DFT results

1. Co2MoGa (space group No. 225): DFT-r2SCAN mean atomic volume 12.6 Å³/atom